Computed values

* cubic inverse perovskite Ca3GeO: DFT-r2SCAN stiffness coefficient c11 141 GPa, stiffness coefficient c12 26.6 GPa, stiffness coefficient c44 54.7 GPa